| crystal | space group | case | measured | theory | remark | result |
|---|---|---|---|---|---|---|
| BaNi2Si | No. 166 | - | - | HISS | - | average DOS within approximately ±0.2 eV of the Fermi level 0.540 states/eV per atom; mean Fermi velocity ⟨v_F⟩ 5.650 10⁵ m/s |
| F5FeRb2 | No. 123 | - | F5FeRb2 (Pnma): ordered moment 3.4 μB (for Fe, extrapolated to low temperature, non-collinear, neutron diffraction) | HSE | not the ground state | theoretical largest spacing between adjacent energy levels near the Fermi level 4.416 eV; theoretical HOMO-LUMO gap 4.416 eV; largest local spin magnetic moment μ_spin 4.340 μ_B |
| Rh8V | No. 139 | - | - | PET-OMAD-S (machine-learned potential) | without LO-TO splitting | highest optical phonon frequency at Γ 255 cm^-1 |
| Ge5Sn | No. 186 | - | - | SCAN | - | theoretical HOMO-LUMO gap 0.000 eV |
| BaPb3O4 | Pm | - | - | r²SCAN+D3(BJ) | - | theoretical band gap 2.3 eV |
| HgPb5Te6 | No. 12 | - | - | revPBE0 | doubtful | theoretical largest spacing between adjacent energy levels near the Fermi level 0.885 eV; theoretical HOMO-LUMO gap 0.885 eV |
| Co7Ge6Ti4 | No. 229 | gallium dopant on a titanium site, 1 out of 8 | - | GGA-PBEsol | - | average DOS within approximately ±0.4 eV of the Fermi level 0.743 states/eV per atom |
| Ta4Ti4W3 | No. 12 | (110) surface, t_film = 8.9 Å | - | r²SCAN | - | E_vac − E_F 4.4 eV |